Calculations on the (1 0 1) face of tetragonal copper(I) tetraiodomercurate(II) (16.2 Å film) with r2SCAN meta-GGA yield an average nearest-neighbor distance of 2.601 Å, a film thickness t from the outermost nuclear positions of 15.51 Å and a minimum nearest-neighbour distance of 2.514 Å.
Calculations on a (0001) thin film of Si3N4 (silicon nitride) (about 7 Å thick, with As for the outermost N) with DFT (PBEsol) yield an average nearest-neighbor distance of 1.789 Å, a thickness between the outermost atoms of 8.264 Å and a nearest-neighbour distance from a substitution site to the rest of the slab of 2.813 Å.
Calculations on the (100) surface of BaIn2SiGe [I4mm] (4.6 Å film) with DFT (PBEsol) yield an average nearest-neighbor distance of 2.818 Å, a film thickness t from the outermost nuclear positions of 2.998 Å and a minimum nearest-neighbour distance of 2.514 Å.
Calculations on a sheet of Ge2SbBiS5 [P3m1] (2 layers) with rev-vdW-DF2 yield an average nearest-neighbor distance of 2.710 Å, a thickness between the outermost atoms of 28.38 Å and an average layer-to-layer distance of 15.53 Å.
Calculations on a (001) thin film of TiSi (titanium monosilicide) (about 10 Å thick, with C for the outermost Si) with DFT (PBEsol) yield an average nearest-neighbor distance of 2.310 Å, a thickness between the outermost atoms of 8.401 Å and a nearest-neighbour distance from a substitution site to the rest of the slab of 2.109 Å.
Calculations on the intermetallic Nb3Ga2 (1 0 0) surface [P4/mbm] (3.5 Å film) with DFT (PBE) yield an average nearest-neighbor distance of 2.713 Å, a film thickness t from the outermost nuclear positions of 2.437 Å and a minimum nearest-neighbour distance of 2.712 Å.
With r2SCAN meta-GGA, we obtain for the SiGeO4 (1 1 0) surface [I41md] (4.3 Å film) an average nearest-neighbor distance of 1.735 Å, a film thickness t from the outermost nuclear positions of 3.999 Å and a minimum nearest-neighbour distance of 1.696 Å.
With DFT (PBEsol), we obtain for the (0001) surface of beta-Sn3N4 [P63/m] (8.6 Å film) an average nearest-neighbor distance of 2.011 Å, a film thickness t from the outermost nuclear positions of 7.635 Å and a minimum nearest-neighbour distance of 1.955 Å.
With DFT (PBEsol), we obtain for a (110) thin film of Al (aluminum) (about 10 Å thick, with Cu for the outermost Al) an average nearest-neighbor distance of 2.493 Å, a thickness between the outermost atoms of 7.457 Å and a nearest-neighbour distance from a substitution site to the rest of the slab of 2.384 Å.
Calculations on the (110) surface of TaW3 [Fm-3m] (6.7 Å film) with DFT-LDA yield an average nearest-neighbor distance of 2.682 Å, a film thickness t from the outermost nuclear positions of 4.504 Å and a minimum nearest-neighbour distance of 2.663 Å.
Calculations on the (100) surface of MgCd4S4Te [I-4m2] (8.6 Å film) with DFT (PBE) yield an average nearest-neighbor distance of 2.523 Å, a film thickness t from the outermost nuclear positions of 7.219 Å and a minimum nearest-neighbour distance of 2.417 Å.
With PBE+D3(BJ), we obtain for a free-standing 2D crystal of Sb2Te3 (antimony telluride) [Pnma] (1 layer) an average nearest-neighbor distance of 2.920 Å, a thickness between the outermost atoms of 6.596 Å, a lattice parameter along the a axis of 4.236 Å and a b-axis length of 10.34 Å.